Compound; Case; Theory; Remark; Largest displacement of O from its ideal site [Å]
8-formula-unit BaTiO3 perovskite supercell with 6 Zr substituted for Ti; single SQS, zero stress, space group P4mm; r²SCAN+rVV10; "not checked against measurements; its symmetry isn't settled"; 0.11